First-principles data

Q: What does PBEsol give for GeTi5C5Sn (Cm, monoclinic)?
A: The average distance from the Ti site to its first coordination shell is 2.170 Å.

Q: What does PBE+D3(BJ) give for Ti2SSeTe2 (P3m1) (on the lattice of Hf2SSeTe2) (remark: doubtful: the result may have an error that comes from the set-up or the analysis)?
A: The average distance from the Ti site to its first coordination shell is 2.610 Å.

Q: What does r²SCAN give for WTiCN (P2/m, monoclinic)?
A: The average distance from the Ti site to its first coordination shell is 2.155 Å.